We ran PBEsol on a neutral Cs vacancy (8-fold site) in Cs3NbO8 (I-42m) (24-atom cell) and found that its net spin moment of the cell is 1 μB and its largest spin moment on one atom is 0.079 μB.
When scandium at the zirconium position in a sheet of ZrTiSe2Te2 (1 out of 12) is calculated with HSE06 (remark: doubtful), the net spin moment of the cell is 0.999 μB.
When S substituting for Cl (site 3 of 3) in a sheet of VNICl3 (8.33% S) is calculated with PBEsol, the net spin moment of the cell is 1 μB and the largest spin moment on one atom is 0.279 μB.
We ran r²SCAN on vanadium at the tantalum position in ZrTi2TaN4 (P2/m, no. 10) (1 out of 4) (remark: doubtful) and found that its net spin moment of the cell is 1.637 μB.
When a neutral O vacancy (next to 3 Cr and 2 Mg) in MgCr2O4 (Cmcm) (42-atom cell) is calculated with MS-B86bl (remark: not the ground state), the net spin moment of the cell is 36 μB and the largest spin moment on one atom is 2.864 μB.
We ran r2SCAN+D3(BJ) on neutral ruthenium on the barium site (9-fold site) in Ba3LaRu2O9 (P63/mmc, no. 194) (cell size N_atoms = 30) and found that its net spin moment of the cell is 8 μB and its largest spin moment on one atom is 1.564 μB.
When selenium at the chlorine position (next to 6 Cs) in Cs3Ag2Cl3Br2 (Fmmm, no. 69) (1 out of 9) is calculated with DD-r2SCANH, the net spin moment of the cell is 1 μB and the largest spin moment on one atom is 0.939 μB.
When iron at the bismuth position (7-fold site) in triclinic bismuth orthoniobate (1 out of 4) is calculated with r2SCAN+rVV10, the net spin moment of the cell is 5 μB and the largest spin moment on one atom is 3.962 μB.
When copper at the zinc position in CdZnO2 (I-42d, no. 122) (1 out of 8) is calculated with r2SCAN+D4 (remark: doubtful: the run may have ended in a false, metastable or unconverged electronic or spin state), the net spin moment of the cell is 1.074 μB and the largest spin moment on one atom is 0.658 μB.
We ran r2SCAN+rVV10 on a neutral rubidium vacancy in Rb2Na3Br5 (C2/m, no. 12) (cell size N_atoms = 30) and found that its net spin moment of the cell is 1 μB and its largest spin moment on one atom is 0.115 μB.
We ran r2SCAN+D3(BJ) on phosphorus at the sulfur position (site 5 of 6) in HfZrPtS6 (P3m1, no. 156) (1 out of 24) and found that its net spin moment of the cell is 1 μB and its largest spin moment on one atom is 0.273 μB.
When selenium at the aluminum position in 2H-copper(I) aluminate (1 out of 8) is calculated with MVS, the net spin moment of the cell is 1.003 μB and the largest spin moment on one atom is 0.428 μB.
When germanium at the gallium position (site 4 of 7) in Ga7AlSe5S3 (P3m1, no. 156) (1 out of 21) is calculated with vdW-DF-C09 (remark: doubtful), the net spin moment of the cell is 0.248 μB and the largest spin moment on one atom is 0.056 μB.
When sulfur at the bromine position in dipotassium hexabromoosmate (Fm-3m, no. 225) (with 16.7% sulfur) is calculated with HSEsol (remark: doubtful: a missing or small moment may come from starting with too little spin, or none), the net spin moment of the cell is 1 μB and the largest spin moment on one atom is 0.495 μB.
When niobium at the copper position in 3R-YCuO2 (with 25% niobium) is calculated with PBEsol+SOC, the net spin moment of the cell is 2 μB and the largest orbital moment on one atom, in size is 0.002 μB.
We ran LDA on platinum at the aluminum position in Mn2CoAl (F-43m, no. 216) (1 out of 8) (remark: doubtful) and found that its net spin moment of the cell is 52.99 μB.
When antimony at the selenium position in La2OSe2 (Ibam, no. 72) (1 out of 12) is calculated with PBEsol, the net spin moment of the cell is 1 μB and the largest spin moment on one atom is 0.216 μB.
We ran OFR2 on neutral iridium on the indium site (7-fold site) in Ir3In7 (Im-3m, no. 229) (cell size N_atoms = 40) (remark: doubtful: the moment doesn't fit the electron count, so bands are partly filled on this k-mesh) and found that its net spin moment of the cell is 0.630 μB and its largest spin moment on one atom is 0.209 μB.
We ran WC on a neutral arsenic vacancy (8-fold site) in RbZn4As3 (P4/mmm, no. 123) (cell size N_atoms = 32) (remark: doubtful) and found that its net spin moment of the cell is 0.000 μB and its largest spin moment on one atom is 0.000 μB.
We ran r²SCAN on scandium at the strontium position in Ba2SrCl6 (Immm, no. 71) (1 out of 4) and found that its net spin moment of the cell is 1 μB and its largest spin moment on one atom is 0.800 μB.
We ran TASK on In substituting for Ge in Zn2GeSiN4 (I-4) (1 in 4) and found that its net spin moment of the cell is 0.996 μB and its largest spin moment on one atom is 0.132 μB.
When a neutral Rh vacancy in KSrRhH6 (F-43m) (36-atom cell) is calculated with r²SCAN (remark: doubtful), the net spin moment of the cell is 0.407 μB and the largest spin moment on one atom is 0.043 μB.
We ran PBEsol on a neutral antimony vacancy (4-fold site) in RbMg4Sb3 (P4/mmm, no. 123) (cell size N_atoms = 32) (remark: doubtful) and found that its net spin moment of the cell is 0.926 μB.
We ran SOGGA11 on bismuth at the calcium position in SrCaNI (R3m, no. 160) (1 out of 7) and found that its net spin moment of the cell is 1 μB and its largest spin moment on one atom is 0.134 μB.